Simulation summary

r²SCAN run on Pd9In2Ga (P4/mmm) finished: single-crystal elastic constant C11 = 184 GPa, single-crystal elastic constant C12 = 154 GPa, single-crystal elastic constant C13 = 157 GPa, single-crystal elastic constant C33 = 185 GPa, single-crystal elastic constant C44 = 70.5 GPa, single-crystal elastic constant C66 = 67.1 GPa
r²SCAN run on SrCa3Ag4 (Pmm2) finished: single-crystal elastic constant C44 = 21.5 GPa, single-crystal elastic constant C55 = 15.3 GPa, single-crystal elastic constant C66 = 20.9 GPa
r²SCAN run on Fe3Ni3Pt2 (Pmmm) finished: single-crystal elastic constant C11 = 278 GPa, single-crystal elastic constant C12 = 176 GPa, single-crystal elastic constant C13 = 161 GPa, single-crystal elastic constant C22 = 286 GPa, single-crystal elastic constant C23 = 164 GPa, single-crystal elastic constant C33 = 322 GPa
r2SCAN+rVV10 run on Ba3Au2As4 (C2/m) finished: single-crystal elastic constant C44 = 20.5 GPa, single-crystal elastic constant C55 = 27.5 GPa, single-crystal elastic constant C66 = 22.6 GPa, single-crystal elastic constant C15 = -0.9 GPa, single-crystal elastic constant C25 = -11.0 GPa, single-crystal elastic constant C35 = -5.4 GPa
r²SCAN run on Hf2VIn (P4/mmm) finished: single-crystal elastic constant C11 = 159 GPa, single-crystal elastic constant C12 = 99.8 GPa, single-crystal elastic constant C13 = 96.9 GPa, single-crystal elastic constant C33 = 145 GPa, single-crystal elastic constant C44 = 78.7 GPa, single-crystal elastic constant C66 = 79.3 GPa
r2SCAN+rVV10 run on Ba5AuP2O (Cmc21) finished: single-crystal elastic constant C44 = 4.0 GPa, single-crystal elastic constant C55 = 24.0 GPa, single-crystal elastic constant C66 = 17.2 GPa
r2SCAN+rVV10 run on Cs2Mg3SiAs4 (C222) finished: single-crystal elastic constant C11 = 72.9 GPa, single-crystal elastic constant C12 = 14.3 GPa, single-crystal elastic constant C13 = 15.3 GPa, single-crystal elastic constant C22 = 38.2 GPa, single-crystal elastic constant C23 = 13.2 GPa, single-crystal elastic constant C33 = 71.4 GPa
r²SCAN run on BaMg2IrZn (P4/mmm) finished: single-crystal elastic constant C11 = 125 GPa, single-crystal elastic constant C12 = 15.7 GPa, single-crystal elastic constant C13 = 23.2 GPa, single-crystal elastic constant C33 = 136 GPa, single-crystal elastic constant C44 = 11.7 GPa, single-crystal elastic constant C66 = 6.4 GPa
r²SCAN run on TiPd3In (C2/c) finished: single-crystal elastic constant C44 = 45.4 GPa, single-crystal elastic constant C55 = 33.5 GPa, single-crystal elastic constant C66 = 57.5 GPa, single-crystal elastic constant C15 = 16.3 GPa, single-crystal elastic constant C25 = -26.5 GPa, single-crystal elastic constant C35 = -8.3 GPa
r²SCAN run on La3GaC (C2/m) finished: single-crystal elastic constant C46 = -2.0 GPa
r²SCAN run on Cu2AsS3 (Cc) finished: single-crystal elastic constant C11 = 112 GPa, single-crystal elastic constant C12 = 43.6 GPa, single-crystal elastic constant C13 = 32.4 GPa, single-crystal elastic constant C22 = 105 GPa, single-crystal elastic constant C23 = 48.3 GPa, single-crystal elastic constant C33 = 84.7 GPa
r2SCAN+rVV10 run on C11H11CdNO5 (P-1) finished: single-crystal elastic constant C11 = 28.8 GPa, single-crystal elastic constant C12 = 13.8 GPa, single-crystal elastic constant C13 = 25.5 GPa, single-crystal elastic constant C22 = 31.2 GPa, single-crystal elastic constant C23 = 26.0 GPa, single-crystal elastic constant C33 = 54.7 GPa
r²SCAN run on WPd6Al (P4/mmm) finished: single-crystal elastic constant C11 = 291 GPa, single-crystal elastic constant C12 = 167 GPa, single-crystal elastic constant C13 = 165 GPa, single-crystal elastic constant C33 = 287 GPa, single-crystal elastic constant C44 = 106 GPa, single-crystal elastic constant C66 = 115 GPa
r²SCAN run on Pd7Al3 (C2/m) finished: single-crystal elastic constant C11 = 252 GPa, single-crystal elastic constant C12 = 157 GPa, single-crystal elastic constant C13 = 120 GPa, single-crystal elastic constant C22 = 253 GPa, single-crystal elastic constant C23 = 130 GPa, single-crystal elastic constant C33 = 256 GPa
r²SCAN run on ScZr3C2S2 (P3m1) finished: single-crystal elastic constant C11 = 307 GPa, single-crystal elastic constant C12 = 84.5 GPa, single-crystal elastic constant C13 = 88.2 GPa, single-crystal elastic constant C33 = 320 GPa, single-crystal elastic constant C44 = 126 GPa, single-crystal elastic constant C14 = 3.3 GPa
r²SCAN run on ScZnAl2 (Ama2) finished: single-crystal elastic constant C44 = 45.8 GPa, single-crystal elastic constant C55 = 67.7 GPa, single-crystal elastic constant C66 = 64.1 GPa
r²SCAN run on SnTa3(PO4)6 (R3) finished: single-crystal elastic constant C15 = 1.1 GPa
r²SCAN run on thorium brannerite (ThTi2O6) finished: single-crystal elastic constant C46 = 19.9 GPa
r²SCAN run on SrZn2Al2 (I4/mmm) finished: single-crystal elastic constant C11 = 129 GPa, single-crystal elastic constant C12 = 13.1 GPa, single-crystal elastic constant C13 = 44.2 GPa, single-crystal elastic constant C33 = 103 GPa, single-crystal elastic constant C44 = 53.9 GPa, single-crystal elastic constant C66 = 40.7 GPa
r²SCAN run on Gd2Cu2O2SeS (P4mm) finished: single-crystal elastic constant C11 = 193 GPa, single-crystal elastic constant C12 = 51.7 GPa, single-crystal elastic constant C13 = 60.5 GPa, single-crystal elastic constant C33 = 121 GPa, single-crystal elastic constant C44 = 30.4 GPa, single-crystal elastic constant C66 = 48.4 GPa
r²SCAN run on KNa2AuO2 (Pnnm) finished: single-crystal elastic constant C44 = 25.1 GPa, single-crystal elastic constant C55 = 25.4 GPa, single-crystal elastic constant C66 = 39.9 GPa
r²SCAN run on SrPd4SbAs2 (P4/mmm) finished: single-crystal elastic constant C11 = 159 GPa, single-crystal elastic constant C12 = 66.8 GPa, single-crystal elastic constant C13 = 85.5 GPa, single-crystal elastic constant C33 = 141 GPa, single-crystal elastic constant C44 = 31.9 GPa, single-crystal elastic constant C66 = 14.8 GPa
r²SCAN run on RhSbO4 (P21/c) finished: single-crystal elastic constant C11 = 298 GPa, single-crystal elastic constant C12 = 210 GPa, single-crystal elastic constant C13 = 151 GPa, single-crystal elastic constant C22 = 244 GPa, single-crystal elastic constant C23 = 172 GPa, single-crystal elastic constant C33 = 422 GPa
r²SCAN run on Lu2Ni2In (Cmmm) finished: single-crystal elastic constant C44 = 48.6 GPa, single-crystal elastic constant C55 = 60.0 GPa, single-crystal elastic constant C66 = 64.4 GPa
r²SCAN run on CaBi7Ti6O24 (P1) finished: single-crystal elastic constant C24 = -4.9 GPa, single-crystal elastic constant C25 = 0.2 GPa, single-crystal elastic constant C26 = 4.2 GPa, single-crystal elastic constant C34 = -7.4 GPa, single-crystal elastic constant C35 = 0.2 GPa, single-crystal elastic constant C36 = -2.3 GPa
r2SCAN+rVV10 run on C18H12O14Yb2 (P-1) finished: single-crystal elastic constant C45 = -4.4 GPa, single-crystal elastic constant C46 = 1.4 GPa, single-crystal elastic constant C56 = -1.5 GPa
r²SCAN run on Sc2Ru3In (Cmmm) finished: single-crystal elastic constant C11 = 255 GPa, single-crystal elastic constant C12 = 115 GPa, single-crystal elastic constant C13 = 123 GPa, single-crystal elastic constant C22 = 245 GPa, single-crystal elastic constant C23 = 120 GPa, single-crystal elastic constant C33 = 246 GPa
r2SCAN+U run on Ca2CoWO6 (C2/m) finished: single-crystal elastic constant C46 = -0.5 GPa
r²SCAN run on MnScAlS4 (Imma) finished: single-crystal elastic constant C44 = 46.5 GPa, single-crystal elastic constant C55 = 46.4 GPa, single-crystal elastic constant C66 = 29.6 GPa
r²SCAN run on Sr4ZnAl (P4/mmm) finished: single-crystal elastic constant C11 = 40.6 GPa, single-crystal elastic constant C12 = 8.6 GPa, single-crystal elastic constant C13 = 12.3 GPa, single-crystal elastic constant C33 = 28.5 GPa, single-crystal elastic constant C44 = 13.2 GPa, single-crystal elastic constant C66 = 17.3 GPa
r2SCAN+rVV10 run on C2H7N (P21/c) (remark: elastically unstable) finished: single-crystal elastic constant C11 = 19.7 GPa, single-crystal elastic constant C12 = 4.5 GPa, single-crystal elastic constant C13 = 6.4 GPa, single-crystal elastic constant C22 = 23.1 GPa, single-crystal elastic constant C23 = 6.0 GPa, single-crystal elastic constant C33 = 18.4 GPa
r²SCAN run on MgZrPd2Bi2 (I-42d) finished: single-crystal elastic constant C11 = 137 GPa, single-crystal elastic constant C12 = 74.8 GPa, single-crystal elastic constant C13 = 72.0 GPa, single-crystal elastic constant C33 = 136 GPa, single-crystal elastic constant C44 = 44.5 GPa, single-crystal elastic constant C66 = 39.5 GPa